Simulation summary

Crystal & Space group & Case & Theory & Remark & Enthalpy of formation [eV/atom] \\
\hline
Zn$_2$Cd$_2$S$_3$Se & P3m1, No. 156 & - & LDA & doubtful: it includes the strain energy of another functional's geometry & -0.69 \\
Ni$_2$Pd$_3$IrFe$_2$ & Pmmm, No. 47 & - & MACE-MPA-0 (machine-learned potential) & - & -0.03 \\
ZnMnSe$_2$ & P$\bar{6}$m2, No. 187 & - & PBEsol & - & -0.31 \\
Ge$_2$SbGaTe$_5$ & P3m1, No. 156 & P3m1 configuration, 10% heteroatomic pairs & PBE & doubtful: it includes the strain energy of another functional's geometry & -0.11 \\
TaZrCaKO$_6$ & F$\bar{4}$3m, No. 216 & - & RPBE & doubtful: it includes the strain energy of another functional's geometry & -2.73 \\
Mg$_2$HgS$_2$Se & Imm2, No. 44 & - & PBEsol & - & -0.96 \\
Ru$_2$NbTa & P4/mmm, No. 123 & - & revPBE & - & -0.29 \\
Al$_5$InN$_5$P & P3m1, No. 156 & - & PBEsol & - & -0.93 \\
Ti3NbSi8 & Amm2 & - & PBE & doubtful: it includes the strain energy of another functional's geometry & -0.52 \\
WGe$_2$SiO$_8$ & Cmm2, No. 35 & - & LDA & - & -2.23 \\
SnAsBr & P3m1, No. 156 & - & LDA & doubtful: it includes the strain energy of another functional's geometry & -0.29 \\
Pd$_4$GeSn & P$\bar{6}$m2, No. 187 & - & LDA & doubtful: it includes the strain energy of another functional's geometry & -0.45 \\